{"formula": "hexagonal La2O3", "case": "Co dopant on a La site (Co_La), charge +1, spin 5/2, about C3v symmetry, nucleus: La with 7 O at 2.32 to 2.72 Å, 3.35 Å from the atom with the most spin, mean of 3 alike", "xc": "HSE06 hybrid DFT", "remark": "hardly checked against measurements for such a metal; the isotropic part lacks core polarization", "isotropic ¹³⁹La hyperfine coupling a [MHz]": 7.87, "axial ¹³⁹La hyperfine coupling b (A∥ = a + 2b) [MHz]": 1.93}